Simulation summary

Formula & Symmetry & System & Theory & Remark & net spin magnetic moment per cell [μ_B] & Highest spin magnetic moment among all atomic sites [μ_B] \\
\hline
Cd$_6$Zn$_2$S$_2$AsSe$_5$ & Pm, #6 & closely spaced impurity pair & WC & doubtful & 0.002 & 0.001 \\
layered perovskite strontium orthotitanate & - & Sc atom occupying a Sr lattice site, 1 of 10 replaced & DFT (PBEsol) & doubtful & 0.111 & 0.017 \\
SrRhO$_6$I & P312, #149 & neutral interstitial Rh, supercell of 27 atoms & r2SCAN meta-GGA & - & 1 & 0.095 \\
Cs$_5$Nb$_2$S$_4$Br$_9$ & Immm, #71 & neutral interstitial Nb, supercell of 40 atoms & DFT (PBEsol) & - & 1 & 0.242 \\